LiAlTe2 (I-42d) was studied in an independent-particle absorption spectrum (r2SCAN, shifted to HSE06's gap), where its photovoltaic efficiency limit for an absorber thickness of 50 nm equals 0.3 % and its computed blueshift of the optical absorption onset from the electronic band gap equals 0.51 eV.